With r2SCAN+rVV10, we obtain for a single adsorbed Cu atom on Cu(111) surface-alloyed with Sn to 25% of the top layer (remark: the added element's arrangement is assumed) a distance to the nearest Cu atom (at the easiest hop's saddle) of 2.22 Å, a height above the clean surface's outermost atom (at the easiest hop's saddle) of 1.28 Å, a Bader charge (at the easiest hop's saddle) of 0.08 e and a magnitude of its Hirshfeld spin moment (at the easiest hop's saddle) of 0.00 μB.